First-principles data

cubic Rb2SnBr6, (110) in-plane biaxial strain of +3% by PET-OMat-S+D3(BJ) (machine-learned potential) → strain energy 4.719 meV per atom, average in-plane normal stress (+ tensile, − compressive) 0.696 GPa
tantalum niobium phosphide TaNbP2 in #44, (010) plane strained biaxially by +1%, remaining dimensions unchanged by GGA-PBEsol → strain energy 4.471 meV per atom, average in-plane normal stress (+ tensile, − compressive) 4.470 GPa
CrB4 in Immm, +3% biaxial strain in the (010) plane, other dimensions held by PET-OMAD-S (machine-learned potential) → strain energy 29.85 meV per atom, average in-plane normal stress (+ tensile, − compressive) 20.80 GPa
intermetallic MnCoPd3Ni3 in #115, (001) in-plane biaxial strain of -2% by CHGNet 0.3.0 (machine-learned potential) → strain energy 4.241 meV per atom, average in-plane normal stress (+ tensile, − compressive) -2.602 GPa
CrI2 in P21, -2% uniaxial strain along [100] by SevenNet-l3i5+D3(BJ) (machine-learned potential) → strain energy 1.585 meV per atom, tension-positive uniaxial stress -0.879 GPa
perovskite KTaO3, (111) in-plane biaxial strain of +1.6% by MACE-MPA-0 (machine-learned potential) → strain energy 6.683 meV per atom, average in-plane normal stress (+ tensile, − compressive) 5.058 GPa
T′-La2CuO4, +3.6% strain along the [110] axis, no transverse cell relaxation by GGA-PBEsol → strain energy 15.19 meV per atom
intermetallic Pt3Ni3Al2 in #47, (001) in-plane biaxial strain of +2.4% by EAM (force field) → strain energy 6.662 meV per atom, average in-plane normal stress (+ tensile, − compressive) 3.209 GPa
lead indium oxide PbIn2O4 in #40, under +2.25% shear between [001] and [010] by GGA-PBEsol → strain energy 0.320 meV per atom, shear stress 0.250 GPa
CdZnSeTe in #156, (10-10) in-plane biaxial strain of +1.5% by Stillinger-Weber (force field) → strain energy 3.897 meV per atom, average in-plane normal stress (+ tensile, − compressive) 1.467 GPa
tantalum molybdenum carbide TaMoC2 in #123, uniaxially strained by -2% along [110] by PET-MAD-S 1.6 (machine-learned potential) → strain energy 8.849 meV per atom, tension-positive uniaxial stress -13.49 GPa
HfZrSe4 in Pc, +2% biaxial strain in the (010) plane, other dimensions held by GGA-PBE → strain energy 8.784 meV per atom, average in-plane normal stress (+ tensile, − compressive) 3.053 GPa
cubic Si3N4, (001) in-plane biaxial strain of +0.5% by GGA-PBE → strain energy 0.690 meV per atom, average in-plane normal stress (+ tensile, − compressive) 2.769 GPa
cobalt nickel silicide CoNi3Si2 in #11, (001) in-plane biaxial strain of +3.6% by PET-OMat-S (machine-learned potential) → strain energy 24.96 meV per atom, average in-plane normal stress (+ tensile, − compressive) 9.644 GPa
Pb4S3Se in #47, (001) in-plane biaxial strain of -2.4% by r²SCAN → strain energy 10.96 meV per atom, average in-plane normal stress (+ tensile, − compressive) -2.733 GPa
intermetallic Co7Cu in #12, uniaxially strained by +1% along [001] by MACE-MPA-0 (machine-learned potential) → strain energy 0.550 meV per atom, tension-positive uniaxial stress 1.621 GPa